Simulation summary

## dissociation of adsorbed Cu(cyclo[CCHCHCHCH]) into Cu* and cyclo[CCHCHCHCH]* on Cu(111)
harmonic transition-state theory on r²SCAN+rVV10//rev-vdW-DF2 results
remark: the same calculation in rev-vdW-DF2 missed its lab check on barriers; an adsorbate's ring lies on the surface, and has nearly left its metal
log10 k_f(200 °C) in s⁻¹: 5.0
log10 k_f(300 °C) in s⁻¹: 6.3
log10 k_f(400 °C) in s⁻¹: 7.2

## Rh(acac)(CO)2(ads) → Rh(CH3C(O)CHC(CH2)O)(CO)2(ads) + H(ads) on Rh(111) at a preadsorbed C2H5 coverage of 5.1 nm⁻², 1.57 nm² cell, acac: acetylacetonate
harmonic transition-state theory on r²SCAN+rVV10//rev-vdW-DF2 results
remark: the same calculation in rev-vdW-DF2 missed its lab check on clean surfaces' barriers; the barrier may be too high, as the path starts above the reactants' lowest state; the slab's lower magnetic state isn't used; may be too fast, as any rise to the separated fragments isn't counted
log10 k_f(200 °C) in s⁻¹: -8.5
log10 k_f(300 °C) in s⁻¹: -4.9
log10 k_f(400 °C) in s⁻¹: -2.3
decadic logarithm of the reactive sticking coefficient at 300 °C in the absence of blocking by the layer: -5.3

## amorphous In-Zn oxide (In:Zn = 1:3), In atom (bonded to 5 O; 3.41 Å from the defect) at interstitial H (charge -1; as a hydroxyl; nearest metals Zn at 2.5 Å, Zn at 2.6 Å, Zn at 2.7 Å, Zn at 2.7 Å and Zn at 2.8 Å)
LAK on r²SCAN geometries results
remark: such values missed their lab check, which had only other elements; a learned potential made the glass; it may ionize in a larger cell; metals trap two of the electrons, and in HSE06 such forms are almost never as stable as charge +1; includes a lasting rearrangement of the glass
quadrupole coupling constant C_Q of ¹¹⁵In: 234 MHz

## β-Si3N4(0001) surface with 6.0 NH2/nm² and 6.0 NH/nm², reaction N-H* + In(NMe2)3 → N-In(NMe2)2* + HNMe2 (first ligand exchange), in-plane supercell area of 1.50 nm²
r²SCAN+rVV10 results
slab HOMO energy vs. vacuum before reaction: -4.24 eV
slab LUMO energy relative to vacuum before the reaction step: -0.54 eV
change in outward dipole moment per cell from the initial surface to the transition state: -0.19 e Å

## hydroxylated (0001) slab of wurtzite ZnO (bridging OH: 5.6 nm⁻²), surface Zn atom (bonded to 4 O; 1.3 Å below the adsorbate-free surface's top heavy atom; one of 3 alike) beside reacted AlMe3 (split into C2H6Al (on O) and CH3 (on Zn)), adsorbate coverage of 0.92 per nm²
PBEsol ΔSCF on r²SCAN+rVV10 geometries results
remark: its lab check passed, but had no case like this; the slab has an unscreened polarization field; the slab's own field lowers the top's lines by roughly 0.2 eV against the substrate's; its calibration, in a metal, may not carry over; other products may be lower
binding energy E_b of the zinc 2p3/2 level with respect to the vacuum level of the surface without adsorbates (calibrated to one measured line): 1024.37 eV

## metastable NiAl(110)/N-terminated wurtzite AlN(000-1) coincidence interface with Si substituting for Ni, one solute per 0.93 nm² of interface, lattice-matched at 8:11 surface cells with a 12.4° twist, mismatch strain of 3.7% and -2.7% taken up by AlN
r²SCAN results
remark: not checked against measurements; an idealized interface, with no sites tried inside the AlN; the clean interface may be only metastable; the conductor would break within itself first; the fracture surfaces are metastable; includes a transfer of charge that parted faces wouldn't have
surface segregation energy from a substitutional site in bulk NiAl to the AlN fracture surface (negative if favorable): -6.07 eV

## the reaction CH2CCHC* → CH2C* + CHC* on Al-terminated Ni2Al3(10-11)
r²SCAN+rVV10//rev-vdW-DF2 results
remark: not checked against measurements
ΔE of reaction with adsorbates at infinite separation: 0.05 eV

## w-aluminum nitride, pair made of a Ge-for-Al substitution and a Hf-for-Al substitution (Ge_Al–Hf_Al), charge +1, spin 1/2, about C1 symmetry, nucleus: Al with 4 N at 1.88 to 1.90 Å, 5.3 Å from the atom with the most spin
r²SCAN on HSE06 geometries results
remark: this charge is never the stable one; the isotropic part lacks core polarization
²⁷Al Fermi contact coupling A_iso: 17.8 MHz
b(²⁷Al) = (A_∥ − A_iso)/2: 0.95 MHz

## iodine adatom on the (111) surface of platinum
r²SCAN+rVV10//rev-vdW-DF2 results
remark: the same calculation in rev-vdW-DF2 missed its lab check on binding energies
Gibbs adsorption energy within the harmonic approximation at 200 °C and 10 Pa: -2.23 eV
Gibbs adsorption energy within the harmonic approximation at 300 °C and 10 Pa: -2.02 eV
Gibbs adsorption energy within the harmonic approximation at 400 °C and 10 Pa: -1.81 eV

## anatase TiO2:Ce (I41/amd) with Ce_Ti on 1.56% of Ti sites, 4.6×10²⁰ cm⁻³, neutral dopants in a periodic supercell, undoped r2SCAN lattice parameters, without SOC
TASK on r²SCAN geometries results
remark: not checked against measurements
dopant-induced energy shift of the lowest-lying state split from the valence-band edge: -0.106 eV
spectral weight carried by the lowest component of the split valence band maximum: 9 %
ΔE on doping of the 2nd-lowest split VBM level: 0.010 eV
second-lowest-sublevel spectral weight of the split valence band edge E_v: 87 %

## Si dangling bond with mixed back-bonding (two C, one N) near nitrided-SiO2-covered 4H-SiC(11-20), 0.6 Å into the 4H-SiC from interface 1, total charge 0, reaction: Si-H + NH3 → Si-NH2 + H2
r²SCAN results
remark: one path at one site in one model; the bonds that change differ from those named; not checked against measurements
forward energy barrier: 0.87 eV
reverse barrier: 1.56 eV

## diamond cubic Si in Fd-3m, Se on Si's site next to Zn on Si's site, charge +1, spin 1/2, about Cs symmetry, nucleus: Si with 4 Si at 2.35 to 2.36 Å, 3.8 Å from the atom with the most spin, mean of 2 alike, the lower in isotropic coupling's size of 2 such
PBEsol on HSE06 geometries results
remark: probably depends on the cell's size; the isotropic part lacks core polarization
A_iso(²⁹Si): -3.02 MHz
anisotropic part b of the silicon-29 hyperfine interaction (where A∥ = a + 2b): -1.89 MHz

## amorphous In-Zn oxide (In:Zn = 1:1), O atom (neighbours In at 2.06 Å (which has 5 O), In at 2.08 Å (5 O), In at 2.36 Å (6 O), In at 2.51 Å (6 O)), defect-free, quenched sample 5, 1 eV broadening, energy scale calibrated to ZnO's measured peak
r²SCAN with half a core hole results
remark: not checked against measurements; a learned potential made the glass
O K-edge absorption cross section at the 1st of 3 peaks: 1.20 Mb
peak absorption cross section at the oxygen K edge (2nd peak out of 3): 0.77 Mb
O K-edge absorption cross section at the 3rd of 3 peaks: 0.90 Mb

## zincblende indium phosphide in F-43m, pair made of a Be-for-In substitution and a Se-for-P substitution (Be_In–Se_P), charge-state-specific ground-state geometry
DD-r²SCAN results
relaxation volume in charge state 0: -17.0 Å³
dE_f/dε for biaxial strain in the (001) plane, tension positive, q = 0: 69 meV/%
minimum ∂E_form/∂ε over orientations, uniaxial tension along [110] with lateral relaxation, charge state 0: 28 meV/%
dE_f/dε for uniaxial stress ∥ [110] (ε > 0 in tension, q = 0, max. over orientations): 40 meV/%

## Cl/In0.5Ga0.5As(110) with 2.7 Cl atoms nm⁻² adsorbed on the originally clean surface, removal of one surface atom as InCl3(g), surface area of 1.46 nm² per cell
RPBE//r²SCAN+rVV10 results
remark: not checked against measurements; a rebuilt layer, which a real surface needn't reach; an upper bound; the alloy is an ordered stand-in
minimum removal energy over the sites sampled, any ligands coming from the surface: 1.53 eV

## a-InGaZnO (In:Ga:Zn = 1:1:4), O atom (bonded to 4 Zn; 3.11 Å from the defect) at interstitial H (charge -1; as a hydroxyl; nearest metals Zn at 2.3 Å, Zn at 2.5 Å, Zn at 2.5 Å, Zn at 2.6 Å and Zn at 2.9 Å)
r²SCAN results
remark: not checked against measurements; a learned potential made the glass; metals trap two of the electrons, and in HSE06 such forms are almost never as stable as charge +1; includes a lasting rearrangement of the glass; without the cell's charged background, about 0.2 eV higher per unit of positive charge; with the core hole its sign may differ
O 1s XPS binding energy shift (initial-state approximation) referenced to the mean of all O sites in the defect-free film: 0.47 eV
O 1s BE shift (initial state only, same atom, defective minus pristine): -0.17 eV

## surface reaction H2(ad) → 2 H(ad) on Mo(110) with coadsorbed acetylacetonate (acac) at 2.3 nm⁻², 1.75 nm² cell, acac: acetylacetonate
optB88-vdW//rev-vdW-DF2 results
remark: not checked against measurements; the layer has a lower arrangement that the search missed
ΔE of reaction with adsorbates at infinite separation: -0.80 eV

## monoclinic ZrO2 in P21/c, Al on Zr's site next to F on O's site, charge +1, spin 1/2, on the O site with 3 Zr at a mean 2.09 Å, about C1 symmetry, nucleus: Zr with 7 O at 2.03 to 2.32 Å, 2.13 Å from the atom with the most spin
DD-PBE0 on HSE06 geometries results
remark: a lower, rearranged state exists; the isotropic part is numerically unsure by about 3 MHz; the isotropic part lacks core polarization
isotropic ⁹¹Zr HFCC: 12.9 MHz

## perovskite-type BaTiO3 in which neodymium replaces 1 of the barium atoms and aluminum replaces 1 of the titanium atoms in 8 formula units, single SQS, relaxed to zero stress
r²SCAN+rVV10 results
remark: not checked against measurements
energy measured from the phase-separated perovskites 0.875 BaTiO3 + 0.125 NdAlO3: 120.1 meV per formula unit

## amorphous In-Ga-Zn oxide (In:Ga:Zn = 2:1:3), O atom (neighbours Zn at 1.89 Å (which has 4 O), Ga at 2.10 Å (5 O), In at 2.19 Å (5 O), In at 2.37 Å (6 O), Zn at 2.50 Å (5 O)), defect-free, quenched sample 5, 1 eV broadening, energy scale calibrated to ZnO's measured peak
r²SCAN with half a core hole results
remark: such values missed their lab check; a learned potential made the glass
leading-edge position of the O K-edge XAS at σ_abs = 0.25 Mb: 531.42 eV
E_centroid (O K-edge XAS, 528–548 eV): 538.57 eV
O K-edge NEXAFS peak position (1st of 2): 533.4 eV
absorption peak position E_peak at the O K edge (peak 2 of 2): 539.5 eV

## a free-standing (011) film of 8 cation layers cut from polar orthorhombic (Pca21) HfO2, polar axis c, bare
r²SCAN+rVV10 results
remark: not checked against measurements; it may have no barrier to the lower form; only metastable
effective CN in cation plane 1, counted from the surface toward which the polarization points: 5.3
effective CN in cation plane 2, counted from the surface toward which the polarization points: 6.7
effective CN in cation plane 3, counted from the surface toward which the polarization points: 6.3
effective CN in cation plane 4, counted from the surface toward which the polarization points: 6.3
effective CN in cation plane 5, counted from the surface toward which the polarization points: 6.6
effective CN in cation plane 6, counted from the surface toward which the polarization points: 6.8

## alpha-quartz SiO2 in P3221, Mg on Si's site next to N on O's site, in its lowest form at each charge
HSE results
remark: the supercell may bias an open shell's anisotropy; not checked against measurements
sensitivity of the defect formation energy to biaxial tensile strain in the (001) plane, charge state +2, electron chemical potential at the VBM: -59 meV/%
strain sensitivity of the defect formation energy under [100] uniaxial tensile stress, signed minimum over orientations (q = +2, Fermi level at VBM): -49 meV/%
formation energy change per unit tensile strain under [100] uniaxial stress, highest value over orientations, q = +2, E_F at the valence band maximum: -1 meV/%

## GaN(0001), with NH2 on three in four of the top Ga atoms and NH3 on the rest, C atom (in C5HF6O2, which has no bond to the surface; bonded to H and 2 C) of reacted hexafluoroacetylacetone (enol) (split into C5HF6O2 (with no bond to the surface) and H (on N)), coverage 0.95 per nm²
r²SCAN ΔSCF on r²SCAN+rVV10 geometries results
remark: not checked against measurements; the slab has an unscreened polarization field; other products may be lower
C 1s XPS chemical shift with respect to gaseous hfacH (C bonded to H and 2 C): -3.43 eV
initial-state part of the C 1s shift (relative to C bonded to H and 2 C in gaseous Hhfac): -2.23 eV
final-state (screening) part of the C 1s shift (relative to C bonded to H and 2 C in gaseous Hhfac): -1.20 eV

## amorphous In-Ga oxide (In:Ga = 3:1), O atom (bonded to 3 In at 2.02 to 2.26 Å), defect-free, quenched sample 6
r²SCAN results
remark: such values missed their lab check; a learned potential made the glass
¹⁷O quadrupolar coupling constant C_Q: 5.33 MHz
η (EFG): 0.49